Calculated properties

Within PET-MAD-S 1.6 (machine-learned potential), CGaNbZr [P$\bar{6}$m2] (remark: without LO-TO splitting) is found to have a highest zone-center phonon of 601 cm-1. Within HSE06, K2CdGeS4 [C2] is found to have a calculated band gap of 3.39 eV.